Calculated properties

compound & symmetry & case & theory & remark & result \\
\hline
Ge(110):H (1 H per top Ge) & - & etch step (*Ge)(*GeH)2GeH + HF(g) → (*Ge)(*GeH)2GeF + H2(g) (HF replacing H), 1.36 nm² slab model & r2SCAN+rVV10 & its k-points omit Γ, so the gap may be too wide & bottom of the slab's unoccupied states relative to vacuum at the end of the step, with any evolved gas removed -3.05 eV \\
hydrogen-passivated (2×1) reconstruction of the silicon (001) surface, outside the reaction site & - & reaction Ga(CH3)3(g) → Ga(CH3)2* + CH3* (dissociative adsorption) at the two atoms of one dimer (bare Ge and bare Ge), lateral cell area of 2.36 nm² & r2SCAN+rVV10 & this method missed its lab check on barriers; no saddle was found; the barrier from the intact adsorbed state is unknown & activation barrier from the start of the path 0.00 eV \\
amorphous In-Ga-Zn oxide (In:Ga:Zn = 1:3:6) & - & O atom (bonded to 1 Ga and 3 Zn; 3.83 Å from the defect) at interstitial H (charge -1; as a hydroxyl; nearest metals Zn at 2.4 Å, Zn at 2.4 Å, Zn at 2.6 Å, Ga at 2.7 Å and Ga at 2.8 Å) & HSE06 on r2SCAN geometries & such values missed their lab check; a learned potential made the glass; metals trap two of the electrons, and in HSE06 such forms are almost never as stable as charge +1; includes a lasting rearrangement of the glass & ¹⁷O quadrupolar coupling constant C_Q 2.36 MHz \\
CaAu$_{5}$ & F$\bar{4}$3m & cell and coordinates from the r²SCAN meta-GGA & HSE06 + Boltzmann transport with a constant mean free path & the same calculation in r2SCAN missed its lab check & apparent carrier density 1/(e·abs(⟨R$_{H}$⟩)) at 295 K 4.98 ×10²² cm⁻³; Hall mobility per nm of mean free path at 295 K 0.636 cm² V⁻¹ s⁻¹ \\
Si in place of Hf at the 180° domain wall on (010) in polar orthorhombic (Pca21) HfO2 & - & with the tetragonal pattern kept and the polar layers in register, at -1% biaxial strain across the polar axis, charge 0, defect at (0, 0, 0) of the non-polar parent's cell, one defect per 53 Å² of wall & r2SCAN on r2SCAN+rVV10 geometries & not checked against measurements; the wall slides freely from some places; the wall is held partway through a step, so it depends on the defects' spacing & defect–domain-wall binding energy (positive = attractive) 0.795 eV \\
H_i near the SiO$_{2}$/Si$_{0.75}$Ge$_{0.25}$(001) interface, Si$_{0.75}$Ge$_{0.25}$ coherently strained to Si & - & depth 6.8 Å in Si$_{0.75}$Ge$_{0.25}$ from interface 2, 1 Ge + 1 Si neighbours for q = +1, 1 Si for q = -1 & r2SCAN & one site in one model; its depth differs with its charge; the same calculation in HSE06 missed its lab check & +1/-1 CTL relative to the Si$_{0.75}$Ge$_{0.25}$ VBM 0.27 eV \\
Mo$_{3}$Al & Pm$\bar{3}$n & F$_\text{i}$ center, other low-energy F position, 1 Al + 3 Mo coordination, distance to nearest ideal Al site 1.47 Å & PBEsol on rescaled r2SCAN geometries & not checked against measurements & ΔE without ZPE vs. the lowest-energy r2SCAN site (F next to 1 Al and 3 Mo) 0.04 eV \\
α-quartz silicon dioxide & P3$_{2}$21 & As$_\text{Si}$–V$_\text{Si}$ complex, charge 0, spin 1/2, about C1 symmetry, nucleus: O with 2 Si at 1.67 Å, part of the defect, 2.88 Å from the atom with the most spin & HSE06 & - & ¹⁷O HFC principal value A$_{ii}$ (lowest in magnitude) -0.07 MHz; principal component of A(¹⁷O) with the second-largest magnitude 0.89 MHz; largest-magnitude principal value of the ¹⁷O hyperfine tensor 0.95 MHz; core-polarization contribution to the ¹⁷O isotropic hyperfine coupling constant -0.03 MHz \\
clean Si(001)-2×1 & - & band of the Si-N stretch of NH2 bonded to Si (mixed with the motion of the slab's own bonds; one mode per cell) at the reacting site after the step NH3(g) → NH2* + H* (at the two atoms of one dimer (bare Si and bare Si)), 2.4 nm² cell & r2SCAN+rVV10 & the product may have lower forms & harmonic vibrational frequency 842 1/cm; ν̃_harm with H replaced by ²H 796 1/cm \\
titanium-doped ZrO$_{2}$ in the polar Pca2_1 phase, Ti on 6.25% of cation sites & - & (001) film, 0% epitaxial strain, one Zr$_{30}$Ti$_{2}$O$_{64}$ SQS supercell & r2SCAN+rVV10 & - & mean Z* of Ti 5.31 e; mean Z* of Zr 5.40 e; mean Z* of O -2.70 e \\
dissociative electron attachment to gas-phase RuO$_{2}$H$_{2}$ yielding H⁻ and RuO$_{2}$H & - & - & B2GP-PLYP-D3(BJ)//ωB97X-D3(BJ) & not checked against measurements & thermochemical onset at 0 K 2.50 eV \\
a-Al$_{2}$O$_{3}$ (7.2 OH/nm²) & - & reaction O-H* + MoCl5 → O-MoCl4* + HCl at a full inhibitor layer of dichlorodimethylsilane (bound by SiMe2Cl2 + H* → SiC2H6Cl* + HCl; 3.6 per nm²), in-plane cell area 1.11 nm², pressure of the gas 10 Pa & transition-state theory on rev-vdW-DF2//r2SCAN+rVV10 & not checked against measurements; from a constrained structure, not a true saddle; one patch of a glass that a learned potential made; the final products' energy is unknown; the slab has a lower form; with estimated vibrations & base-10 logarithm of the per-site net rate in s⁻¹ at 250 °C, assuming no competing reactions -44.2; base-10 logarithm of the per-site net rate in s⁻¹ at 400 °C, assuming no competing reactions -34.9; base-10 logarithm of the per-site net rate in s⁻¹ at 550 °C, assuming no competing reactions -29.0 \\
reaction Ta(N(CH3)2)(NH2)* → Ta(N(CH3)2)* + NH2* on N-terminated ε-TaN(10-11) & - & - & optB88-vdW//rev-vdW-DF2 & the same calculation in rev-vdW-DF2 missed its lab check & forward barrier E$_{a}$,fwd, referenced to the adsorbed reactant 0.81 eV \\
the reaction Ir(C2H4)2(acac)(g) → Ir(s) + 17/4 C(s) + CO2(g) + 15/4 CH4(g) & - & acac: acetylacetonate & RPBE//rev-vdW-DF2 & this method missed its lab check, putting depositions too far uphill & ΔE$_{rxn}$ (electronic) -4.21 eV; free energy change of the reaction at 200 °C, 1 bar of each gas -6.68 eV; free energy change of the reaction at 300 °C, 1 bar of each gas -7.14 eV; free energy change of the reaction at 400 °C, 1 bar of each gas -7.59 eV \\
bixbyite indium(III) oxide & Ia$\bar{3}$ & F$_\text{i}$–H$_\text{i}$ complex, charge 0, C1 symmetry, local vibrational mode: the highest of 6, mainly a stretch of O-H & r2SCAN & - & harmonic frequency 3456 1/cm; harmonic LVM frequency ω after D-for-H substitution at the defect 2513 1/cm; harmonic LVM frequency with one ¹⁶O located 0.98 Å from the defect H replaced by ¹⁸O 3445 1/cm \\
N on O's site in amorphous In-Ga oxide (In:Ga = 3:1) & - & at an O site originally bonded to In at 2.15 Å, In at 2.16 Å, In at 2.17 Å, In at 2.21 Å & HSE06 & a learned potential made the glass; not checked against measurements, and a related check on crystals missed; one site in one model & V_O filling energy per ½N$_{2}$ (charge 0 vacant, -1 occupied, ε$_{F}$ at the CBM, negative if energy is released) -0.14 eV; V_O filling energy per ½N$_{2}$ (charge +2 vacant, -1 occupied, ε$_{F}$ at the CBM, negative if energy is released) -0.10 eV \\